Calculated properties

crystal	symmetry	functional	result
Na3LaEr2S6	C2/m	r2SCAN meta-GGA	volume per atom 23 Å3/atom
NbFeO4	I-4m2, no. 119	r2SCAN+U	valence-band separation Ev1 − Ev2 within the VBM spin channel 0.35 eV
Al4Ru5Zr	P4/mmm, no. 123	r2SCAN meta-GGA	real part of the relative permittivity at 633 nm 3.3; Im(ε) at 633 nm 9.6
FeMn2MgC	P4/mmm, no. 123	r2SCAN meta-GGA	nearest-neighbour Fe–C distance 1.93 angstrom; nearest-neighbour Mn–C distance 2.03 angstrom; nearest-neighbour Mg–Mn distance 2.80 angstrom
La3BSe6	Cmc21, no. 36	r2SCAN+rVV10	nearest-neighbour B–Se distance 2.09 angstrom; nearest-neighbour La–Se distance 2.88 angstrom
Pd2CaP2	P4/mmm, no. 123	r2SCAN meta-GGA	Ca-site Vzz -1.07 ×10²¹ V/m²; EFG asymmetry parameter η at the Ca site 0.00; Ca quadrupolar coupling constant CQ (absolute value) 1.06 MHz; position of the highest-frequency peak in the calcium NQR spectrum 0.226 MHz; P-site Vzz 6.19 ×10²¹ V/m²; EFG asymmetry parameter η at the P site 0.00
IrFeLi3O5	P-1, no. 2	r2SCAN+U	nearest-neighbour Fe–O distance 1.94 angstrom; nearest-neighbour Ir–O distance 2.00 angstrom; nearest-neighbour Li–O distance 2.00 angstrom
Y2PCl2	P-3m1	r2SCAN+rVV10	reflectance trough wavelength 650 nm; dip reflectance 10 %
C14H10N4O6Zn	P-1, no. 2	r2SCAN+rVV10	nitrogen 2p occupation number per atom 3.5; normalized first moment of the occupied N 2p projected density of states about the VBM -3.44 eV; hydrogen 1s occupation number per atom 0.6; normalized first moment of the occupied H 1s projected density of states about the VBM -6.19 eV
AuPt2Ca2	C2/c, no. 15	r2SCAN meta-GGA	single-crystal elastic constant C11 134 GPa; single-crystal elastic constant C12 67.3 GPa; single-crystal elastic constant C13 69.6 GPa; single-crystal elastic constant C22 127 GPa; single-crystal elastic constant C23 63.4 GPa; single-crystal elastic constant C33 108 GPa
C6H2Cl3I	P21/c, no. 14	r2SCAN+rVV10	calculated minimum direct band gap with spin-orbit coupling 3.49 eV
PtPd2RhFe2	Pmc21, no. 26	r2SCAN meta-GGA	magnetic moment on the rhodium atom 0.96 μB; magnetic moment on the platinum atom 0.46 μB
Sn13Rh4Nd3	Pm-3n, no. 223	r2SCAN meta-GGA	Nd 5d projected DOS at the Fermi level (states/eV per Nd atom) 0.40; Rh 4d projected DOS at the Fermi level (states/eV per Rh atom) 0.21; Sn 5s projected DOS at the Fermi level (states/eV per Sn atom) 0.042; Sn 5p projected DOS at the Fermi level (states/eV per Sn atom) 0.25
FeKP2O7	P21/c, no. 14	HSE06 hybrid DFT	calculated band-gap energy 4.0 eV
Ba2CaMg	P4mm	r2SCAN meta-GGA	reflectivity at 450 nm 49 %; reflectivity at 550 nm 57 %; reflectivity at 633 nm 62 %; reflectivity at 650 nm 63 %
Hf2ScBa3O9	P-3m1, no. 164	r2SCAN meta-GGA	shear elastic modulus 89.4 GPa; Young's modulus E 224 GPa; Poisson ratio 0.25; theoretical density 7.25 g cm⁻³; bulk modulus B 152 GPa; universal anisotropy factor AU 0.08
Pd5Cd	Cmmm	r2SCAN meta-GGA	unscreened Drude ħω_p 5.01 eV; minimum unscreened plasma energy over polarizations 4.37 eV; −Re(ε)/Im(ε) at a wavelength of 633 nm 0.69; solar absorptivity of the opaque material 30 %; luminous transmittance T_lum for a 10 nm thin film 26 %; spectral extent of optical hyperbolicity 0.00 eV
Ag2Ba5F12	C2/m, no. 12	HSE06 hybrid DFT	calculated minimum vertical gap between the valence and conduction bands 4.62 eV; calculated electronic band gap Eg with SOC included 4.56 eV
PSe	P21/c, no. 14	r2SCAN+rVV10 shifted to the HSE06 gap	n∞ 2.61; high-frequency dielectric constant 6.79; n at 589 nm 2.81; double refraction at long wavelengths 0.286; birefringence at 589 nm 0.376; Abbe value 9.1
Ti6AlBi	Amm2	r2SCAN meta-GGA	bare plasma frequency ωpl 1.74 eV; Fermi velocity vF (rms) 1.67 ×10⁵ m/s; interconnect figure of merit ρλ 29.1 ×10⁻¹⁶ Ω m²; smallest principal plasma frequency 1.56 eV; ωp,max 1.83 eV; figure of merit ρλ along the optimal transport axis 26.5 ×10⁻¹⁶ Ω m²
Ga5CuO8	F-43m, no. 216	HSE06 hybrid DFT	calculated band-gap energy 0.3 eV
ZnAu2Y4	R-3m, no. 166	r2SCAN meta-GGA	color coordinate L* 72; a* (CIELAB colour) 4; CIELAB b* 13; CIELAB chroma C* 13
Ga2Au3	Pnma, no. 62	r2SCAN meta-GGA	formation energy -0.2 eV atom⁻¹
Zn2CuIrBa4	P-6m2, no. 187	r2SCAN+rVV10	density of states at the Fermi energy including spin-orbit interaction 0.61 per eV per atom
Rh4Pt5Cu	P4/mmm	r2SCAN meta-GGA	magnetization M 0.0 Bohr magnetons per atom
Rh3RuLa2P4	P-4m2, no. 115	r2SCAN meta-GGA	lanthanum 5d occupation number per atom 2.3; occupied La 5d band centre relative to EF -3.14 eV; lanthanum 4f occupation number per atom 0.2; occupied La 4f band centre relative to EF -2.24 eV; ruthenium 4d occupation number per atom 7.4; occupied Ru 4d band centre relative to EF -2.78 eV
MgCaK2F6	P4/mmm, no. 123	r2SCAN meta-GGA	basal-plane hole effective mass 46 m_e; effective mass of holes in the c direction 3.7 m_e
AlWCo2	P4/mmm, no. 123	r2SCAN meta-GGA	reflectance trough wavelength 450 nm; dip reflectance 48 %
Sn3InCu4Ca2	P-4m2, no. 115	r2SCAN meta-GGA	calculated band-gap energy 0.0 eV
MoVTa2	P4/mmm, no. 123	r2SCAN meta-GGA	V quadrupolar coupling constant CQ (absolute value) 0.119 MHz; position of the highest-frequency peak in the vanadium NQR spectrum 0.026 MHz; Mo-site Vzz -1.07 ×10²¹ V/m²; EFG asymmetry parameter η at the Mo site 0.00; Mo quadrupolar coupling constant CQ (absolute value) 0.567 MHz; position of the highest-frequency peak in the molybdenum NQR spectrum 0.170 MHz
La4O3N2	C2/m, no. 12	r2SCAN meta-GGA	first-order pressure coefficient of the electronic gap -31.8 meV/GPa; calculated volume deformation potential of the band gap aV 2.93 eV; calculated V(∂Eg^dir/∂V) 3.27 eV; bulk modulus B 92.1 GPa
C6H8N2O6	P-1	r2SCAN+rVV10	single-crystal elastic constant C45 3.9 GPa; single-crystal elastic constant C46 4.0 GPa; single-crystal elastic constant C56 4.5 GPa